First-principles data

With r2SCAN on HSE06 geometries, we obtain for carbon on the oxygen site next to yttrium on the hafnium site in monoclinic hafnium oxide (charge +2, spin 1/2, on the O site with 3 Hf at a mean 2.08 Å, about C1 symmetry, nucleus: C with 2 O at 1.37 to 1.41 Å, 2 Hf at 2.30 to 2.52 Å and 1 Y at 2.66 Å, part of the defect and with the most spin) a net spin on the atom (in its Voronoi cell) of 0.538 electrons.